According to r2SCAN meta-GGA, Sc7Au2S2 (Imm2, #44) has an EFG tensor eigenvalue Vzz for Au of 24.3 ×10²¹ V/m², a (Vxx − Vyy)/Vzz at the Au site of 0.79, a magnitude of CQ(Au) of 321 MHz and a highest NQR transition frequency for Au of 177 MHz.
According to HSE06 hybrid DFT, CoAlF5 (Immm, #71) has a calculated Eg of 5.19 eV.
At the r2SCAN meta-GGA level, wolframite-type InTaO4 shows a m_pol (holes) of 6.1 m_0.
According to r²SCAN+rVV10 shifted to the HSE06 gap, Nb2S2IBr (Imm2, #44) has a direct absorption coefficient at 589 nm of 25 per μm.